Computed values

As2 Ca1 Fe1 Li1 (space group P2_1/c, no. 14) by PBEsol → net magnetic moment 0.0 μB per atom
YTe (yttrium monotelluride) (space group P6_3/mmc, no. 194) by r2SCAN+rVV10 → net magnetic moment 0.0 μB per atom